DFT results

We ran RPBE//r2SCAN+rVV10 on the reaction N(surface) + 3/2 Br2(g) → 3 Br(surface) + 1/2 N2(g) on initially clean β-Si₃N₄(101̄0) with 1.5 N/nm² replaced by Br (3 Br per N) (1.32 nm² cell) (remark: not checked against measurements; a rebuilt layer, which a real surface needn't reach) and found that its mean ΔE_rxn from zero up to this coverage is -5.35 eV.

When the reaction CH3CH(CH3)OH* → CH3CH(CH2)OH* + H* on Ru(0001) precovered with 1.9 (Cp) per nm² (1.59 nm² cell) is calculated with harmonic transition-state theory on RPBE//rev-vdW-DF2 (remark: may be too fast, as any rise to the separated fragments isn't counted; the reactant is unbound in this method, so this means little), the log10(k_f/s⁻¹) at 200 °C is 2.3, the log10(k_f/s⁻¹) at 300 °C is 4.0 and the log10(k_f/s⁻¹) at 400 °C is 5.2.